Simulation summary

| formula | space group | system | functional | result |
|---|---|---|---|---|
| Ir1 Ni1 Rh1 W1 | I-4m2 | - | PBEsol+DMFT | calculated bandgap energy 0.0 eV |
| SrAg3Al2 | P6/mmm | - | hybrid DFT (HSE06) | calculated bandgap energy 0.0 eV |
| Bi1 In1 O3 | Pmc21 | - | hybrid DFT (HSE06) | formation enthalpy -1.3 eV per atom |
| ordered MgSe0.4Te0.6 | I-4m2 | under uniaxial strain of +0.8% in the [001] direction | DFT-LDA | total energy per atom referenced to zero strain 0.173 meV/atom; applied uniaxial stress (σ > 0 for tension) 0.173 GPa |